Computed values

- MgZnSe2 (space group No. 115), Si interstitial, chemically ordered alloy: r2SCAN+rVV10 with HSE06 band edges (remark: a lower state may be missing; the guest may have taken a host atom's site; a further charge may be stable) max. stable charge state q 4 e
- HZO (HfZrO4) (space group No. 2), substitutional Cu on the Zr site, chemically ordered alloy: r2SCAN with HSE06 band edges (remark: a further charge may be stable; this method missed its lab check) max. stable charge state q 2 e
- MgAl2O4 spinel (space group Fd-3m), interstitial Fe: HSE (remark: a lower state may be missing; this method missed its lab check) max. stable charge state q 3 e, lowest thermodynamically stable charge state -1 e